Task: estimate the r2SCAN result for Cu3AgIn3Sn (Pmm2).
Answer: volume 19 A^3/atom

Q: What does r2SCAN+D3(BJ) give for Ge2S2SeTe (#6)?
A: The volume is 23 A^3/atom.

Q: What does PET-MAD-S 1.6+D3(BJ) (machine-learned potential) give for PoBiBr (P3m1)?
A: The volume is 35 A^3/atom.

Q: What does r2SCAN give for Al2Cu5 (#166)?
A: The volume is 12 A^3/atom.